First-principles data

We ran SCAN0 on chalcopyrite silver indium sulfide and found that its theoretical widest gap in the density of states around E$_{F}$ is 2.370 eV and its theoretical electronic gap between occupied and empty levels is 2.370 eV. In the lab, AgInS2 (I-42d) shows a band gap of 1.9 eV (chalcopyrite).
When the point defect $\mathrm{Hg_{Au}}$ in tetragonal Al$_{4}$Ga$_{2}$AuLa [P4/mmm, No. 123] (12.5% Hg doping) is calculated with r2SCAN-L (remark: doubtful), the D(E) averaged from about 0.4 eV below to about 0.4 eV above E$_{F}$ is 0.293 states/eV per atom.
When Zr4Rh4SbAs3 [P-43m] is calculated with HSE06, the Voigt–Reuss–Hill shear modulus is 69.57 GPa, the VRH Young's modulus is 182.7 GPa, the mixing enthalpy with respect to F$\bar{4}$3m ZrRhSb and F$\bar{4}$3m ZrRhAs is 18.58 meV per atom, the VRH Poisson's ratio is 0.313, the polycrystalline longitudinal elastic wave velocity v$_{l}$ is 5.582 km s⁻¹ and the aggregate shear-wave velocity V$_{S}$ is 2.911 km s⁻¹.
When the (100) surface of Nb2In5 [P4/mbm] (5.0 Å film) is calculated with HSE12s+SOC (remark: doubtful: it includes the strain energy of another functional's geometry), the surface formation energy is 1.2 J/m².
When CdHgZnS3 [P21] is calculated with r2SCAN, the cell parameter a is 7.011 Å, the b-axis lattice constant is 6.601 Å and the lattice parameter c is 7.014 Å.
When a (11$\bar{2}$0)-oriented surface of rhombohedral Sn$_{2}$Pd$_{3}$Mg$_{2}$ [R3m, No. 160] (thickness t = 4.5 Å) is calculated with PET-OMat-S (machine-learned potential), the surface formation energy is 0.8 J/m².
When tetragonal W$_{2}$V$_{2}$TaSi$_{10}$ [I4/mmm, No. 139] is calculated with PBEsol, the D(E) averaged from about 0.4 eV below to about 0.4 eV above E$_{F}$ is 0.286 states/eV per atom, the Voigt–Reuss–Hill shear modulus is 172.6 GPa, the VRH Young's modulus is 404.4 GPa, the stiffness matrix element C11 is 340.2 GPa, the stiffness matrix element C12 is 146.8 GPa and the stiffness matrix element C13 is 99.42 GPa.
We ran PBEsol on the point defect $\mathrm{Se_{S}}$ (4-fold site) in triclinic magnesium pyrosulfate [P$\bar{1}$, No. 2] (1 of 8 replaced) and found that its theoretical widest gap in the density of states around E$_{F}$ is 4.044 eV and its theoretical electronic gap between occupied and empty levels is 4.044 eV.
We ran PBEsol on orthorhombic Cu$_{21}$SiGe$_{2}$ [Immm, No. 71] and found that its bulk modulus K is 163 GPa.
We ran PBEsol on the neutral point defect $\mathrm{Mn_{Ni}}$ in hexagonal Ni$_{3}$MnMg$_{2}$ [P6$_{3}$/mmc, No. 194] (pure-element reservoirs, 36-atom supercell) (remark: doubtful) and found that its energy of formation is 0.6 eV.
When the point defect $\mathrm{Zn_{Ga}}$ (next to 4 As) in orthorhombic Ga$_{2}$In$_{2}$As$_{3}$Sb [Pmm2, No. 25] (1 of 8 replaced) is calculated with PBEsol (remark: doubtful), the ΔE$_{sub}$ is 0.4 eV.
When cubic AlFe$_{4}$W [F$\bar{4}$3m, No. 216] is calculated with v2-sregTM, the D(E) averaged from about 0.4 eV below to about 0.4 eV above E$_{F}$ is 0.795 states/eV per atom, the DOS spin polarization near E$_{F}$ is -6.11 % and the max. atomic spin moment m$_{s}$ is 1.806 μB.
We ran HSEsol on a (10$\bar{1}$0)-oriented surface of hexagonal Al$_{3}$Pd$_{2}$RhHf$_{3}$ [P$\bar{6}$2m, No. 189] (thickness t = 12.4 Å) and found that its theoretical bandgap is 0.0 eV.
We ran r2SCAN on the (100) surface of In5P2AsSb2 [Imm2] (6.5 Å film) and found that its EA is 4.4 eV.
We ran PBEsol on As substituting for Sn in YZnSn [P63/mmc] (1 in 12) and found that its ΔE$_{sub}$ is -0.2 eV.
When a (010)-oriented surface of monoclinic VNb$_{2}$Ta$_{3}$C$_{6}$ [C2/m, No. 12] (thickness t = 14.0 Å) is calculated with PET-OMat-S (machine-learned potential), the surface formation energy is 2.8 J/m².
When the (101) surface of MoNi4 [I4/m] (6.0 Å film) is calculated with BEEF-vdW (remark: doubtful: it includes the strain energy of another functional's geometry), the surface formation energy is 2.7 J/m².
When Ti2CuPtAl4 [P4/mmm] is calculated with RPA@r2SCAN, the mixing enthalpy with respect to P4/mmm TiCuAl$_{2}$ and P4/mmm TiPtAl$_{2}$ is -37.01 meV per atom.
We ran optB86b-vdW on the neutral point defect $\mathrm{N_{Si}}$ in tetragonal RhCaSiN [P4/nmm, No. 129] (pure-element reservoirs, 32-atom supercell) (remark: doubtful: it includes the strain energy of another functional's geometry) and found that its energy of formation is 3.1 eV.
When the point defect $\mathrm{Sb_{Se}}$ in tetragonal Cu$_{2}$BeGeSe$_{4}$ [I$\bar{4}$2m, No. 121] (1 of 16 replaced) is calculated with v2-sregTM, the D(E) averaged from about 0.4 eV below to about 0.4 eV above E$_{F}$ is 0.201 states/eV per atom.
We ran LDA on hexagonal Ti$_{5}$P$_{3}$ [P6$_{3}$/mcm, No. 193] and found that its D(E) averaged from about 0.4 eV below to about 0.4 eV above E$_{F}$ is 0.882 states/eV per atom.
When the point defect $\mathrm{Sb_{Te}}$ (site 3 of 3) in triclinic Hf$_{4}$S$_{4}$SeTe$_{3}$ [P1, No. 1] (1 of 6 replaced) is calculated with r2SCAN+D3(BJ), the ΔE$_{sub}$ is 1.5 eV.
We ran r2SCAN on the neutral point defect $\mathrm{Sn_{i}}$ in tetragonal SnSi$_{4}$CGe$_{4}$ [I$\bar{4}$m2, No. 119] (pure-element reservoirs, 50-atom supercell) and found that its energy of formation is 4.4 eV.
When monoclinic Na$_{4}$SiCN$_{4}$ [C2/m, No. 12] is calculated with SevenNet-0 (machine-learned potential) (remark: doubtful), the aggregate shear-wave velocity V$_{S}$ is 3.217 km s⁻¹ and the Debye temperature from elastic constants is 433.4 K.
When LaAg2Zn [R-3m] is calculated with PBEsol, the V/N is 22 Å^3/atom.
When the neutral point defect $\mathrm{H_{i}}$ in tetragonal Mn$_{2}$BaAs$_{2}$O [P4/mmm, No. 123] (pure-element reservoirs, 24-atom supercell) is calculated with PBEsol, the energy of formation is 0.6 eV.
When rock-salt yttrium phosphide is calculated with r2SCAN, the D(E) averaged from about 0.4 eV below to about 0.4 eV above E$_{F}$ is 0.072 states/eV per atom.
We ran HSE06 on orthorhombic In$_{4}$P$_{2}$AsSb [Amm2, No. 38] and found that its E$_{form}$ is -0.3 eV/atom.
When orthorhombic LiHTe [Pmc2$_{1}$, No. 26] is calculated with PBEsol+D3(BJ) (remark: doubtful: it includes the strain energy of another functional's geometry), the E$_{form}$ is -0.4 eV/atom.
We ran LDA on a (110)-oriented surface of tetragonal In$_{8}$Zn [I4/mmm, No. 139] (thickness t = 14.0 Å) (remark: doubtful) and found that its D(E) averaged from about 0.2 eV below to about 0.2 eV above E$_{F}$ is 0.389 states/eV per atom.
We ran vdW-DF-cx on orthorhombic AlGa$_{2}$ScN$_{4}$ [Amm2, No. 38] and found that its theoretical widest gap in the density of states around E$_{F}$ is 2.438 eV and its theoretical electronic gap between occupied and empty levels is 2.438 eV.
When the neutral point defect $\mathrm{V_{Ba}}$ (14-fold site) in orthorhombic Au$_{4}$Mg$_{4}$Ba$_{3}$ [Immm, No. 71] (cell size N$_{atoms}$ = 33) is calculated with HSE06, the D(E) averaged from about 0.4 eV below to about 0.4 eV above E$_{F}$ is 0.435 states/eV per atom.